DFT results

Task: estimate the DFT (r2SCAN) result for the Pt interstitial in silicon (at the energy minimum of the migration path) (remark: this method missed its lab check).
Answer: algebraically smallest eigenvalue of P_ij, the elastic dipole tensor, in the 0 charge state (positive if the crystal expands) 7.9 eV, middle principal value of the elastic dipole tensor P_ij at q = 0 (positive = expands the crystal) 8.8 eV and largest principal value of the elastic dipole tensor in charge state 0 (positive for lattice expansion) 8.8 eV

Task: estimate the HSE06 on r²SCAN geometries result for an O atom (bonded to 2 In and 1 Ga; to 1 In, 1 Ga and 1 Zn without the defect; 3.81 Å from the defect) at an O vacancy holding two H (charge +2; as one H on metal and a hydroxyl; the missing O was bonded to 2 In and 2 Zn; nearest metals Zn at 1.9 Å, Zn at 2.0 Å, In at 2.3 Å, In at 2.7 Å and Ga at 3.5 Å) in low-density amorphous structure of InGaZnO4 at 5.24 grams per cubic centimetre (remark: such values missed their lab check; a learned potential made the glass).
Answer: ¹⁷O QCC (C_Q) -2.89 MHz

Task: estimate the LC-ωPBE-D3(BJ)/SMD//B3LYP-D4 result for the aqueous cleavage of the Si-H bond of Si(AsH2)(SiH3)(OH)-H (a cluster model of silicon with arsenic) by F⁻ (3 added explicit waters, c(etchant) = 1 mol/L, along the associative path) (remark: this method missed its lab check; the change with temperature is unreliable).
Answer: log10 of the Eyring rate constant per bond (s⁻¹) at 80 °C and 1 M etchant -3.1

Q: What does rev-vdW-DF2 give for the band of the Si-O stretch of O bonded to Mo and Si (mixed with the symmetric Mo-O stretch of O bonded to Mo and Si; one mode per cell) at the reacting site after the step O-H* + O-MoCl4* → (O)2MoCl3* + HCl (earlier: MoCl5 binds at O-H and loses Cl as HCl) on amorphous SiO2 with 4.1 OH per nm² (1.5 nm² cell) (remark: not checked against measurements; one small patch, and a learned potential made the glass; the product may have lower forms)?
A: The I_IR per cell (E ⊥ surface) is 470 km/mol.

Task: estimate the hybrid DFT (HSE06) result for N on O's site in amorphous In-Ga-Zn oxide (In:Ga:Zn = 3:2:1) (mean over sites) (remark: a learned potential made the glass; not checked against measurements, and a related check on crystals missed; a single hole may be bound too weakly).
Answer: effective correlation energy U 0.03 eV

Task: estimate the HSE06 on r²SCAN geometries result for an O atom (bonded to 3 In at 2.06 to 2.11 Å) in amorphous phase of In-Ga-Zn-O with 4:1:1 cation stoichiometry (quenched structure 3, no defects) (remark: such values missed their lab check; a learned potential made the glass).
Answer: ¹⁷O QCC (C_Q) 4.75 MHz

Task: estimate the a mean-field microkinetic model on optB88-vdW//rev-vdW-DF2 (worse than guessing on published processes) result for thermal ALD of Al3Sc on Al/Sc-terminated Al3Sc(111) from Sc(N(CH3)2)3, then Al(N(CH3)2)3, then H2 (doses: 10 Pa for 2 s then 100 Pa for 10 s then 100 Pa for 10 s, with 5 s purges) (remark: this model missed its lab check; growth from the precursor alone may be false; the model has no sink for the precursor's carbon, so any that stays limits growth; saturation is unsure, as dense layers rebuild the surface; no growth of Al3Sc, with solid AlN favoured; that may be false, as this functional puts deposition too far uphill; not yet steady).
Answer: net Al gain per ALD cycle at a substrate temperature of 400 °C 0.029 atoms/nm² and net Sc gain per ALD cycle at a substrate temperature of 400 °C 0.0097 atoms/nm²

Task: estimate the PBE0-D3(BJ)//ωB97X-D3(BJ) result for electron-impact ion-pair formation from gas-phase GaCl2(NC4H8) giving GaCl(NC4H8)⁺ and Cl⁻ (ligand: pyrrolidino) (remark: not checked against measurements).
Answer: thermochemical onset at 0 K 7.81 eV

Q: What does harmonic transition-state theory on r²SCAN+rVV10//rev-vdW-DF2 give for the reaction AlH(CH3)Cl* → Al(CH3)Cl* + H* on Al-terminated RuAl(100) (remark: the same calculation in rev-vdW-DF2 missed its lab check on barriers)?
A: The log₁₀ of the forward rate constant k_f (s⁻¹) at 200 °C is 1.0, the log₁₀ of the forward rate constant k_f (s⁻¹) at 300 °C is 3.2, the log₁₀ of the forward rate constant k_f (s⁻¹) at 400 °C is 4.8, the log10(k_rev/s⁻¹) at 300 °C, per site at unit coverages is 11.3 and the log10 of the probability of reaction per surface impingement from the gas at 300 °C is 0.0.

Task: estimate the r²SCAN+rVV10 result for wurtzite AlN with Be on 8.33% of the cation sites and O on 8.33% of the anion sites (stress-free, one quasi-random Al44Be4N44O4 cell).
Answer: average Z*_Born(Al) for directions perpendicular to c 2.53 e, mean Z*_33 of Al (3 ∥ c) 2.68 e, average Z*_Born(Be) for directions perpendicular to c 1.74 e, mean Z*_33 of Be (3 ∥ c) 1.91 e, average Z*_Born(N) for directions perpendicular to c -2.49 e and mean Z*_33 of N (3 ∥ c) -2.64 e

Task: estimate the r²SCAN+rVV10 result for the reaction [C5H7O2]* + HfCl4 → Cl* + [C5H7O2]HfCl3* at a full inhibitor layer of acetylacetone (enol) (bound by Hacac + OH* → C5H7O2* + H2O; 2.0 per nm²) on amorphous TiO2 with 4.1 OH per nm² (1.46 nm² cell) (remark: not checked against measurements; a higher saddle may lie on the way; one patch of a glass that a learned potential made).
Answer: transition-state energy referenced to the reactants at infinite separation -0.69 eV and barrier height measured from the adsorbed state 1.23 eV

Task: estimate the B2GP-PLYP-D3(BJ)//ωB97X-D3(BJ) result for gaseous SiCl(NMe2)3 (name: chlorotris(dimethylamino)silane) (remark: not checked against measurements).
Answer: vertical ionization energy 8.33 eV and first adiabatic ionization energy 7.48 eV